First-principles data

| crystal | space group | system | method | remark | result | measured |
|---|---|---|---|---|---|---|
| Zr₂CN | #123 | - | PET-OMAD-S (machine-learned potential) | - | atomic volume 12.2 Å³ per atom | - |
| AuCuSn₈(100) surface | #21 | d_slab = 12.9 Å | WC | - | density of states within about 0.2 eV of the Fermi energy 0.469 states/eV per atom | - |
| Sb4S3SeTe2 | - | neutral Te vacancy (6-fold site) in a sheet, 20-atom cell | HSEsol | doubtful: the k-mesh, or the interpolation on it, may be too coarse | workfunction 4.84 eV | - |
| MnZnS₂ | #123 | - | r2SCAN | doubtful: it includes the strain energy of another functional's geometry | formation energy per atom -0.79 eV/atom | - |
| TaMoS4 | P-6m2 | Bi substituting for Mo, 1 in 4 | LDA | - | density of states within about 0.4 eV of the Fermi energy 0.493 states/eV per atom | - |
| TiPd₄Te₆Se₄ | #156 | I-on-Te substitution (site 1 of 6), dopant: I, 16.7% | r2SCAN+rVV10 | - | density of states within about 0.4 eV of the Fermi energy 0.528 states/eV per atom | - |
| Ta₃As₂P | #63 | - | PBEsol | - | formation energy per atom -0.65 eV/atom | - |
| CdZn2S2Te | P3m1 | Sb substituting for S (site 1 of 4), 1 in 12 | PBE | doubtful: it includes the strain energy of another functional's geometry | substitution energy 1.93 eV | - |
| ferroelectric lithium tantalate(11-20) surface | #161 | d_slab = 7.7 Å | PBEsol | - | electron affinity 3.97 eV | - |
| MoSi2-type Au₂Al(001) surface | - | d_slab = 17.4 Å | PBEsol | - | density of states within about 0.2 eV of the Fermi energy 0.265 states/eV per atom | - |
| YZnSiN₃ | #9 | - | revPBE | - | calculated energy gap 2.38 eV | - |
| molybdenum(VI) oxide-II | #11 | 2D sheet, number of layers: 1 | rev-vdW-DF2 | - | mean NN distance 1.769 angstrom; out-of-plane distance between the outermost atoms 6.321 angstrom; lattice constant a 3.688 angstrom; unit-cell edge length b 3.876 angstrom | - |
| niobium monohydride | - | slab model of the (001) surface, ~8 Å thick | PBEsol | - | workfunction 3.80 eV | - |
| InAlPAs | P3m1 | Fe substituting for Al, 1 in 9 | optB88-vdW | doubtful: the moment doesn't fit the electron count, so bands are partly filled on this k-mesh | total magnetization of the cell 4.448 Bohr magnetons; max. atomic spin moment ms 3.225 Bohr magnetons | - |
| AgAl(11-20) surface | #166 | d_slab = 8.9 Å | PBE | - | workfunction 4.38 eV | - |
| rock-salt lead(II) selenide | #225 | neutral Se vacancy, 32-site supercell, μ_Pb at the Pb-rich limit | SevenNet-l3i5 (machine-learned potential) | - | defect formation enthalpy ΔHf 0.82 eV | - |
| rhombohedral boron carbide | #166 | - | PBEsol | - | lattice constant a 5.617 angstrom; lattice constant c 12.06 angstrom | a = 5.6, c = 12.1 Å |
| ordered SrAl₁.₅In₀.₅S₄ | #6 | - | PBE+D3(BJ) | doubtful: it includes the strain energy of another functional's geometry | enthalpy of mixing ΔH_mix from the Cccm end members SrIn₂S₄ and SrAl₂S₄ 10.19 meV per atom | - |
| Hf2TiC3 | Cmmm | (010) surface, 20.3 Å film | r2SCAN+rVV10 | - | calculated energy gap 0.00 eV | - |
| SiO2 | C2221 | (110) surface, 4.3 Å film | HSE06@PBE | - | VBM depth below vacuum 9.74 eV | SiO2 (amorphous): ionisation energy 9.4 eV |
| MoPb2 | P6422 | (0001) surface, 5.0 Å film | PBEsol | - | workfunction 3.84 eV | - |
| α-MoSi2 | I4/mmm | - | PBEsol | - | lattice constant a 3.194 angstrom; lattice constant c 7.829 angstrom | a = 3.206, c = 7.848 Å (tetragonal) |
| Ti₂NbCo₈Al | #25 | neutral Nb-on-Ti antisite defect (next to 12 Co, 2 Nb and 2 Ti), 24-atom cell, chemical potentials of the pure elements | PET-OMat-S (machine-learned potential) | - | defect formation enthalpy ΔHf 0.53 eV | - |
| ordered Ga₀.₂₅Al₀.₇₅P₀.₅As₀.₅ | #1 | - | PBEsol | - | calculated largest eigenvalue gap in the neighborhood of the Fermi level 1.319 eV; calculated energy of the lowest unoccupied state relative to the highest occupied state 1.319 eV | - |
| SnSiC2 | P3m1 | neutral Sn vacancy (site 2 of 3), 36-atom cell, from the pure elements | PBEsol+D3(BJ) | doubtful: it includes the strain energy of another functional's geometry | defect formation enthalpy ΔHf 5.70 eV | - |
| ordered AlAs₀.₂₅Sb₀.₇₅ | #215 | - | PBEsol | - | conduction-band effective mass 0.17 m_e | - |
| Ti₄CN₃(110) surface | #123 | d_slab = 8.5 Å | WC | - | density of states within about 0.2 eV of the Fermi energy 0.363 states/eV per atom | - |
| ordered Zn₀.₂₅Cd₀.₇₅Te₀.₅Se₀.₅ | #42 | - | r2SCAN | - | harmonic mean of the directional hole effective masses 0.230 m_e; polycrystalline shear modulus in the Voigt-Reuss-Hill approximation 16.95 GPa; Young's modulus E in the Hill approximation 45.48 GPa; highest Γ-point phonon frequency of the simulation cell 186.3 cm-1; enthalpy of mixing ΔH_mix from the P-4m2 end members Cd₂TeSe and Zn₂TeSe 4.206 meV per atom; Voigt-Reuss-Hill Poisson ratio ν_VRH 0.342 | - |
| CoNiB₂(100) surface | #12 | d_slab = 3.6 Å | PBEsol | - | workfunction 5.10 eV | - |
| TaW | - | slab model of the (100) surface, ~11 Å thick | LDA | - | density of states within about 0.2 eV of the Fermi energy 1.074 states/eV per atom | - |
| SnMoSe₄ | #187 | As-on-Se substitution (next to 3 Mo), on 1 of 16 sublattice sites | PBE+D3(BJ) | - | density of states within about 0.4 eV of the Fermi energy 0.307 states/eV per atom | - |
| ordered Sn₀.₅Ge₀.₅O₂(100) surface | #65 | d_slab = 9.8 Å | PBE | - | mean NN distance 1.929 angstrom; vertical distance between the film's topmost and bottommost nuclei 9.257 angstrom; minimum atomic pair distance r_min 1.824 angstrom | - |